Computed values

| Compound | System | Method | Remark | Result |
|---|---|---|---|---|
| isolated Rh atom on free-standing monolayer 1H-MoS₂ containing a tilt grain boundary of misorientation angle 21.8° made of 5- and 7-membered rings with Mo-Mo homoelemental bonds | where the atom settles on the sheet | r2SCAN+rVV10 | - | QTAIM charge of Rh -0.07 e; closest Rh–S distance 2.32 Å; closest Rh–Mo distance 2.51 Å |
| InGaZnO₄ (amorphous, quench rate = 270 K/ps) | O atom (bonded to 1 Ga and 2 Zn; 2.92 Å from the defect) at interstitial H (charge -1; as H on metal; nearest metals Zn at 1.6 Å, In at 1.8 Å, Zn at 3.0 Å, Ga at 3.2 Å and In at 3.3 Å) | DFT-r2SCAN | not checked against measurements; a learned potential made the glass; usually not the lowest form at this charge; includes a lasting rearrangement of the glass; without the cell's charged background, about 0.2 eV higher per unit of positive charge; with the core hole its sign may differ | O 1s binding energy shift without final-state effects, relative to the O average in the defect-free film -0.80 eV; O 1s BE shift (initial state only, same atom, defective minus pristine) -0.27 eV |
| amorphous In₂O₃ (a-In₂O₃) | In atom (bonded to 6 O; 3.69 Å from the defect) at interstitial H (charge -1; as a hydroxyl; nearest metals In at 2.7 Å, In at 2.9 Å, In at 2.9 Å, In at 3.0 Å and In at 3.2 Å) | DFT-r2SCAN | not checked against measurements; a learned potential made the glass; the structure isn't a minimum in HSE06; it may ionize in a larger cell; metals trap two of the electrons, and in HSE06 such forms are almost never as stable as charge +1; includes a lasting rearrangement of the glass; without the cell's charged background, about 0.2 eV higher per unit of positive charge; with the core hole its sign may differ | In 1s binding energy shift without final-state effects, relative to the In average in the defect-free film -0.47 eV; In 1s BE shift (initial state only, same atom, defective minus pristine) -0.33 eV |
| tetragonal (P42/nmc) ZrO2 with La on 6.25% of the cation sites and Mo on 3.12% of the cation sites | stress-free, one quasi-random Zr29La2MoO64 cell | r2SCAN+rVV10 | - | effective coordination number (ECN) of La 7.9; average bond length lav of La 2.415 Å; effective coordination number (ECN) of Zr 6.7; average bond length lav of Zr 2.155 Å; effective coordination number (ECN) of Mo 4.1; average bond length lav of Mo 1.805 Å |
| the gas-phase reaction SiH3OC(CF3)(CHC(CF3)(O)) → SiHOC(CF3)(CHC(CF3)(O)) + H2 | - | RPBE//PBE0-D3(BJ) | not checked against measurements; a ground state's spin is unsure | reaction enthalpy at 298 K 91.1 kJ/mol |
| clean anatase TiO₂(101) | reaction Ti* + HfCl4(g) → [1 Hf in Ti's place]* + TiCl4(g) at a top Ti atom (originally bonded to 5 O), in-plane supercell area: 1.55 nm2 | r2SCAN+rVV10 | not checked against measurements | ΔE_rxn of the conversion 0.09 eV |
| aqueous half-reaction [SnF(OH)3(H2O)2] + 2 e⁻ ⇌ [SnF(OH)3]²⁻ + 2 H2O | - | ωB97M-V/SMD//B3LYP-D4 with no outer waters and a literature proton hydration energy | this method missed its lab check; the method's mean absolute error on like measurements is 0.49 V | standard redox potential (vs. SHE) -0.49 V |
| clean (0001) surface of cobalt | reaction MoO2Cl2 → MoOCl2* + O* at a full inhibitor layer of acetylacetone (enol) (bound by Hacac → C5H7O2* + ½ H2; 2.7 per nm²), cell footprint 1.47 nm², gas pressure set to 10 Pa | transition-state theory on optB88-vdW//r2SCAN+rVV10 | not checked against measurements; from a constrained structure, not a true saddle; the inhibitors move aside, over an unknown barrier; the top may be a constrained point on the way into the layer; with estimated vibrations | log10 of the rate constant of the reverse reaction in s⁻¹ at 400 °C 4.5 |
| cleavage of iodine from surface-bound SiCl₂I, with SiCl₂ and I both staying adsorbed, on CoSi₂(111) terminated by silicon | - | optB88-vdW//rev-vdW-DF2 | not checked against measurements | reaction energy at infinite separation of the adsorbed species -0.30 eV |
| formation of CH₃C(C)CH₂* and H* from CH₃C(C)CH₃* on the Mo/N-terminated β-Mo₂N(001) slab | - | harmonic transition-state theory on optB88-vdW//rev-vdW-DF2 | the same calculation in rev-vdW-DF2 missed its lab check on barriers | decadic logarithm of the forward rate coefficient in s⁻¹ at 200 °C 5.7; decadic logarithm of the forward rate coefficient in s⁻¹ at 300 °C 6.9; decadic logarithm of the forward rate coefficient in s⁻¹ at 400 °C 7.7; log₁₀(k_−1/s⁻¹), reverse step, per site with θ = 1 for each reacting adsorbate, T = 300 °C 5.6 |
| In-substituted 3C-SiC (F-43m) at a doping level of 1.8×10²¹ atoms/cm³ (3.7% of C lattice positions) | periodic dopants in charge state q = 0, undoped lattice parameters from r2SCAN, w/o SOC | HSE06 on r2SCAN geometries | not checked against measurements | computed mean energy of the lowest minority-spin impurity band in the gap (above the valence band edge) 1.31 eV; computed bottom of the lowest minority-spin impurity band in the gap (above the valence band edge) 1.08 eV; computed top of the lowest minority-spin impurity band in the gap (above the valence band edge) 2.66 eV; occupation of the lowest in-gap minority-spin impurity band 88 %; share on In of the lowest minority-spin impurity band in the gap 36 %; contribution of the neighbors of In to the lowest minority-spin impurity band in the gap 31 % |
| PF adsorbed on CoAl(110) exposing both Al and Co atoms | - | rev-vdW-DF2 | this method missed its lab check | formation energy taking HF(g), PH₃(g) and H₂(g) as reference states -2.01 eV |